DFT results

formula  case  method  remark  result
the third transition state in the aqueous cleavage of the Si-N bond of Si(NH2)3-N(SiH3)2 (a cluster model of silicon nitride) by HF with HCl  3 further explicit waters, etchant at 1 mol/L, its parts already together, associative path; at this point: H transfer  B3LYP-D4/C-PCM  -  Si-N distance (bond to the leaving group) 1.740 Å; magnitude of the imaginary frequency 337 cm-1
Si0.5Ge0.5(100)-(2×1), with one H on each dimer atom, after replacing 1.6 H per nm² by F  reaction H(surface) + HF(g) → F(surface) + H2(g), 1.23 nm² cell  rev-vdW-DF2//r2SCAN+rVV10  r2SCAN+rVV10 missed its lab check on metals; one random arrangement of the alloy  mean reaction energy (from zero up to this coverage) -1.00 eV; mean reaction energy (from 0.8 per nm² up to this coverage) -1.01 eV
[ZrBr(OH)3(H2O)2](aq)  octahedral coordination, spin singlet  ωB97M-V/SMD//B3LYP-D4 with 12 explicit outer waters  -  total intrinsic atomic orbital charge on the outer waters 0.17 e
C(CHCH3)CHCHCHCH ring adsorbed on Ni(111)  -  detailed balance with unit sticking on optB88-vdW//rev-vdW-DF2  the same calculation in rev-vdW-DF2 missed its lab check on binding energies  log10 of the desorption rate constant in s⁻¹ (200 °C) -9.9; log10 of the desorption rate constant in s⁻¹ (300 °C) -4.9; log10 of the desorption rate constant in s⁻¹ (400 °C) -1.4
interstitial H in a non-crystalline In-Ga-Zn mixed oxide (In:Ga:Zn = 1:3:6 by moles of metal)  charge: -1, species: hydroxyl, metal neighbors of O: Zn 1.94 Å, In 2.19 Å, Ga 2.32 Å, H to next O: 1.68 Å  DFT (r2SCAN)  a learned potential made the glass; this method's wavenumbers just missed their lab check  harmonic O-H stretch wavenumber 3205 cm-1; O-H bond length 0.989 Å; Bader charge of H 0.62 e
gas-phase dissociation WCl5(SMe2)⁻ → WCl4(SMe2) + Cl⁻  -  ωB97M-V//ωB97X-D3(BJ)  not checked against measurements; far from the other functionals  dissociation energy at 0 K 2.33 eV
stepped H-covered Si(001)-(2×1) with SB steps of the nonrebonded type  reaction Si2H6(g) + H* → Si2H5* + H2(g) (exchange with a surface group; the molecule's Si atom gives one of its own H atoms to the leaving group, and takes the surface's) at a surface Si atom at a step's edge, 4.73 nm² simulation cell  rev-vdW-DF2//r2SCAN+rVV10  not checked against measurements  adsorption energy before reaction (negative if bound) -0.32 eV; reaction energy (from the separated reactants to the separated products) -0.17 eV; reaction energy (from the separated reactants to the adsorbed products, before desorption) -0.21 eV; desorption energy of the gaseous product 0.04 eV
amorphous InGaZnO4 with a low mass density of 5.53 g cm⁻³  Ga atom (bonded to 4 O; 2.50 Å from the defect) at interstitial H (charge -1; as a hydroxyl; nearest metals In at 2.5 Å, Ga at 2.5 Å, Ga at 2.6 Å, Zn at 2.6 Å and In at 3.1 Å)  DFT (r2SCAN)  such values missed their lab check; a learned potential made the glass; metals trap two of the electrons, and in HSE06 such forms are almost never as stable as charge +1; includes a lasting rearrangement of the glass; the sign means little, as η is near 1  quadrupole coupling C_Q of ⁷¹Ga -23.5 MHz; field-gradient asymmetry η 0.99